Computed values

When InGaSe<sub>2</sub>I<sub>2</sub> [Cm, No. 8] (-0.75% biaxial strain in the (010) plane) is calculated with r²SCAN+D3(BJ) (remark: without LO-TO splitting), the highest zone-center phonon frequency is 261 cm-1.

When Ru<sub>2</sub>CuAl<sub>3</sub> [Cmmm, No. 65] is calculated with HSE12s (remark: without LO-TO splitting), the highest zone-center phonon frequency is 393 cm-1.

We ran MACE-MPA-0 (machine-learned potential) on NbCo4Al [F-43m] (+0.75% uniaxial strain along [001]) (remark: without LO-TO splitting) and found that its highest zone-center phonon frequency is 338 cm-1.

We ran DFT (r2SCAN) on CdZn<sub>3</sub>SeTe<sub>3</sub> [Amm2, No. 38] (+1% biaxial strain in the (010) plane, other dimensions held) (remark: without LO-TO splitting) and found that its highest zone-center phonon frequency is 186 cm-1.

We ran r²SCAN+rVV10 on Ge<sub>3</sub>O<sub>4</sub> [P2<sub>1</sub>/c, No. 14] (remark: without LO-TO splitting) and found that its highest zone-center phonon frequency is 797 cm-1.

When MgCoGe [P4/nmm] (-0.75% biaxial strain in the (001) plane) is calculated with DFT (r2SCAN) (remark: without LO-TO splitting), the highest zone-center phonon frequency is 306 cm-1.

When CdHg<sub>3</sub>ZnTe<sub>5</sub> [Imm2, No. 44] (at 2 GPa) is calculated with DFT (PBEsol) (remark: without LO-TO splitting), the highest zone-center phonon frequency is 181 cm-1.

We ran DFT (r2SCAN) on Ta<sub>2</sub>Ti<sub>3</sub>Mn [R-3m, No. 166] (remark: without LO-TO splitting) and found that its highest zone-center phonon frequency is 362 cm-1.

When Y<sub>4</sub>AsP<sub>2</sub>Se [P2/m, No. 10] (-1.5% biaxial strain in the (001) plane) is calculated with DFT (PBEsol) (remark: without LO-TO splitting), the highest zone-center phonon frequency is 314 cm-1.

We ran PET-OMAD-S+D3(BJ) (machine-learned potential) on Ga<sub>2</sub>Al<sub>2</sub>As<sub>3</sub>Sb [C2, No. 5] (remark: without LO-TO splitting) and found that its highest zone-center phonon frequency is 357 cm-1.

When nitrosyl fluoride [P2<sub>1</sub>2<sub>1</sub>2<sub>1</sub>, No. 19] (at 1.5 GPa) is calculated with r²SCAN+D3(BJ) (remark: doubtful: it relaxed to a cell whose proportions differ from the given one's by over 8%; without LO-TO splitting), the highest zone-center phonon frequency is 2146 cm-1.

When YMn2Cu [R3m] (on the lattice of YMn2Zn) is calculated with DFT (PBEsol) (remark: doubtful; without LO-TO splitting), the highest zone-center phonon frequency is 296 cm-1.

We ran DFT (PBEsol) on Ni3Sn [P63/mmc] (+1.2% uniaxial strain along [1-100]) (remark: without LO-TO splitting) and found that its highest zone-center phonon frequency is 274 cm-1.

When InGaS<sub>2</sub> [Cm, No. 8] is calculated with rev-vdW-DF2 (remark: without LO-TO splitting), the highest zone-center phonon frequency is 314 cm-1.

When BaSrScNbO<sub>6</sub> [Cm, No. 8] (+1% biaxial strain in the (001) plane) is calculated with DFT (PBEsol) (remark: without LO-TO splitting), the highest zone-center phonon frequency is 787 cm-1.

When Zr<sub>3</sub>Mo<sub>2</sub> [R-3m, No. 166] is calculated with SevenNet-0 (machine-learned potential) (remark: without LO-TO splitting), the highest zone-center phonon frequency is 177 cm-1.